Crystal & Symmetry & Theory & Density of states within about 0.2 eV of the Fermi level [states/eV per atom] & Mean Fermi velocity [10⁵ m/s] \\
\hline
Sc$_2$CuO & R3m & r²SCAN & 0.666 & 2.338 \\